Calculated properties

Be2CuScTe4 (space group I-42m), on the lattice of Be2CuGaTe4 by r2SCAN meta-GGA => bulk modulus 71 GPa